Formula & Space group & Case & Method & Average DOS within approximately ±0.2 eV of the Fermi level [states/eV per atom] \\
\hline
Pt$_3$NiTe$_4$ & Fmmm, #69 & - & LDA & 0.193 \\
A15 SnV$_3$ & - & -3.6% uniaxial strain along [111], other dimensions held & LDA & 1.511 \\